Q: What does DFT (r2SCAN) give for CuPtRhS4 [Imma]?
A: The stiffness coefficient c11 is 178 GPa, the stiffness coefficient c12 is 77.8 GPa, the stiffness coefficient c13 is 83.6 GPa, the stiffness coefficient c22 is 194 GPa, the stiffness coefficient c23 is 84.0 GPa and the stiffness coefficient c33 is 181 GPa.

Task: estimate the DFT (r2SCAN) result for Hf8Pd3Cu [P4/mmm].
Answer: stiffness coefficient c11 229 GPa, stiffness coefficient c12 77.2 GPa, stiffness coefficient c13 121 GPa, stiffness coefficient c33 157 GPa, stiffness coefficient c44 73.6 GPa and stiffness coefficient c66 57.1 GPa

Task: estimate the r2SCAN+rVV10 result for La6Sb3P2Se [C2/m].
Answer: stiffness coefficient c46 -10.3 GPa

Task: estimate the r2SCAN+rVV10 result for CrTi2S6 [C2/m].
Answer: stiffness coefficient c44 29.5 GPa, stiffness coefficient c55 28.7 GPa, stiffness coefficient c66 22.2 GPa, stiffness coefficient c15 17.3 GPa, stiffness coefficient c25 1.3 GPa and stiffness coefficient c35 27.8 GPa

Task: estimate the DFT (r2SCAN) result for Yb6Cu23 [Fm-3m].
Answer: stiffness coefficient c11 125 GPa, stiffness coefficient c12 81.4 GPa and stiffness coefficient c44 56.4 GPa

Task: estimate the DFT (r2SCAN) result for Sc3FeRh4 [P4/mmm].
Answer: stiffness coefficient c11 249 GPa, stiffness coefficient c12 118 GPa, stiffness coefficient c13 109 GPa, stiffness coefficient c33 259 GPa, stiffness coefficient c44 66.2 GPa and stiffness coefficient c66 68.0 GPa

Q: What does r2SCAN+rVV10 give for La6Bi2Te3Se [C2/m]?
A: The stiffness coefficient c44 is 65.5 GPa, the stiffness coefficient c55 is 24.6 GPa, the stiffness coefficient c66 is 19.7 GPa, the stiffness coefficient c15 is 20.6 GPa, the stiffness coefficient c25 is -10.8 GPa and the stiffness coefficient c35 is -8.8 GPa.

Q: What does r2SCAN+U give for Bi4MnFe3O12 [P1]?
A: The stiffness coefficient c24 is -35.1 GPa, the stiffness coefficient c25 is 20.8 GPa, the stiffness coefficient c26 is 16.5 GPa, the stiffness coefficient c34 is -14.1 GPa, the stiffness coefficient c35 is 14.1 GPa and the stiffness coefficient c36 is 19.8 GPa.

Q: What does DFT (r2SCAN) give for Sr3YIrO6 [R-3c]?
A: The stiffness coefficient c11 is 184 GPa, the stiffness coefficient c12 is 79.3 GPa, the stiffness coefficient c13 is 73.8 GPa, the stiffness coefficient c33 is 263 GPa, the stiffness coefficient c44 is 68.5 GPa and the stiffness coefficient c14 is 11.2 GPa.

Task: estimate the r2SCAN+rVV10 result for NaOH [P2_1/m].
Answer: stiffness coefficient c11 76.3 GPa, stiffness coefficient c12 32.2 GPa, stiffness coefficient c13 18.3 GPa, stiffness coefficient c22 82.7 GPa, stiffness coefficient c23 32.0 GPa and stiffness coefficient c33 43.1 GPa

Task: estimate the DFT (r2SCAN) result for ZrP2S6 [P42/m].
Answer: stiffness coefficient c16 -0.7 GPa

Task: estimate the DFT (r2SCAN) result for Ti2BC [Cmcm].
Answer: stiffness coefficient c44 159 GPa, stiffness coefficient c55 221 GPa and stiffness coefficient c66 172 GPa